Computed values

With HSE, we obtain for P3Cl14Br (I4/m) (-1% uniaxial strain along [110]) a theoretical VBM–CBM gap of 2.8 eV.
Calculations on Ba₃Zn₄Ge₂ (#12) with GGA-PBEsol yield a theoretical VBM–CBM gap of 0.0 eV.